Computed values

Rh4Cu15Au (space group #123) by r²SCAN → Bader partial charge averaged over Rh sites -0.38 e, Bader partial charge averaged over Cu sites 0.14 e, Bader partial charge averaged over Au sites -0.57 e